* rock-salt sodium chloride(001) surface [Fm-3m], 11.2 Å film: DFT (PBE) (remark: doubtful: it includes the strain energy of another functional's geometry) E_surf 0.13 J/m²; vs observed: surface energy 0.3 J/m² ((001) face, extrapolated to 0 K, cleavage or contact angle)
* diamond cubic silicon(111) surface, 6.3 Å film, hydrogen-capped: rSCAN electron affinity 3.46 eV
* lithium aluminate (LiAlO2) [P4_12_12], (001) facet, 4.7 Å film: DFT (PBE) (remark: doubtful: it includes the strain energy of another functional's geometry) E_surf 1.65 J/m²
* AlIn2N3 [P3m1]: DFT (PBE) lattice parameter along the a axis 3.417 Å, c 16.80 Å
* FeMnP2Te6, 2D slab: DFT (PBE) (remark: doubtful: the cell and its end members may not have kept one structure) E_mix (reference: FePTe3 and MnPTe3 sheets of the same type) 3.645 meV/atom
* Pd3Cs2Se4 [Fmmm]: MS2 (remark: doubtful: it includes the strain energy of another functional's geometry) formation energy -0.78 eV/atom
* Ru2PSb [Pmn21]: DFT (r2SCAN) electronic density of states near the Fermi level (within about 0.4 eV) 0.520 states/eV per atom
* AlYN2 [R-3m]: DFT (LDA) (remark: doubtful: it includes the strain energy of another functional's geometry) formation energy -1.68 eV/atom
* KLaTi2O6 [I-42m]: MACE-MPA-0 (machine-learned potential) frequency of the highest optical mode at Γ in the computed cell 784.4 1/cm
* RuIr [R-3m], (11-20) surface, 9.4 Å film: DFT (PBEsol) E_surf 3.42 J/m²
* Al7P4As3 [R3m]: PBE+D3(BJ) computed max. energy gap near E_F 1.380 eV, computed energy gap between occupied and unoccupied states 1.380 eV
* Al4GaSb5 [R3m], neutral vacancy on the gallium sublattice (V_{Ga}), 40-atom cell: DFT (LDA) (remark: doubtful) cell spin magnetic moment 0.188 μB, maximum site-projected spin moment 0.062 μB